First-principles data

[RPBE] N2 adsorbed on bare TiN(111), ending in Ti, coverage 1.08 per nm², intact (remark: the slab's magnetism is unchecked): shortest N(adsorbate)-Ti(surface) bond length = 2.04 Å